DFT results

InAl3AsBi3 (space group No. 38) (on the lattice of InAl3AsSb3) was studied in PBEsol+SOC (remark: without LO-TO splitting), where its top optical phonon equals 342 cm⁻¹.
Within PET-OMat-S (machine-learned potential), Ni2CuSn (space group I4/mmm) is found to have a lowest optical phonon at the zone centre (negative if imaginary) of 143.0 cm⁻¹.
BaTiO3 (space group P21/m) was studied in HSE, where its calculated smallest direct gap equals 5.766 eV. In the lab, BaTiO3 (P4mm) shows a smallest direct gap of 3.05 eV (298 K, optical absorption).
Within HSE, Al3CuMg3Si2 (space group No. 189) is found to have a calculated band gap of 0.00 eV.
V2ScLuO8 (space group No. 82) was studied in r²SCAN (remark: doubtful), where its mean electron mass equals 2.88 electron masses.
Mg2Bi2AsP (space group C2) was studied in HSE, where its energy of formation equals -0.24 eV per atom.
Within HSE, HfTiCu (space group I4mm) (-3% uniaxial strain along [100]) is found to have a volume of 16.9 Å³ per atom.
Sn5Si2C (space group No. 156) (at 4 GPa) was studied in TM, where its volume equals 24.0 Å³ per atom.